Computed values

| crystal | case | method | remark | G(TS4) − G(separated reactants) for Si–O cleavage with H transfer at 25 °C [kJ mol⁻¹] | G(INT4, adduct) − G(separated reactants) at 25 °C [kJ mol⁻¹] |
|---|---|---|---|---|---|
| H<sub>2</sub>SO<sub>4</sub>-assisted hydrolysis of the Si–N bond in the silicon nitride cluster model SiF<sub>3</sub>-NHSiH<sub>3</sub> in aqueous solution | 3 further explicit waters, etchant at 1 mol/L, its parts already together, associative path | r²SCAN-D4/SMD//B3LYP-D4 | this method missed its lab check | 7.8 | -18.1 |